DFT results

## Nd2 Ni1 Pd1 (Pnma, No. 62)
r2SCAN meta-GGA results
ρ_calc: 8.17 g cm⁻³
decomposition energy (negative if stable): 16 meV per atom
D(EF): 0.69 per eV per atom

## p-type F/Si3/CN (sheet carrier density 2e13 cm⁻², strain +2%)
Quantum ESPRESSO (PBE, charged gate) results
energy-gap Stark shift: 9 meV
voltage on the gate: -3.80 V
CET: 1.77 nm

## phosphorus pentabromide (Pbcm, No. 57)
HSE06+D3 results
theoretical band gap: 2.94 eV

## Sc3PbC (Pm-3m)
r2SCAN meta-GGA results
atomic volume: 18.8 Å³ per atom

## Li2MgPt (Fm-3m)
DFT (PBE) results
ρ_calc: 6.56 g cm⁻³
decomposition energy (negative if stable): 64 meV per atom
cohesive energy of the solid: 3.03 eV/atom
D(EF): 0.33 per eV per atom

## Al2 Mg9 Pt4 Rh6 (I4/mmm, No. 139), (001) surface plane
RPBE results
ΔE_H (RPBE): -0.13 eV
*CO adsorption energy ΔE from RPBE: -0.26 eV
energy of adsorption of H minus that of CO using the Hammer–Hansen–Nørskov revised PBE (RPBE) functional: 0.13 eV

## Be1 Co1 (Pm-3m, No. 221)
DFT (PBE) results
net magnetic moment μ: 0.18 μB/atom

## C2 La2 Te1 (Cmcm, No. 63)
r2SCAN+rVV10 results
net magnetic moment μ: 0.00 μB/atom